We ran r²SCAN+U on Ag2NiMnO4 (P2/m) (remark: without LO-TO splitting) and found that its highest-frequency Γ mode without LO–TO splitting is 639 cm⁻¹.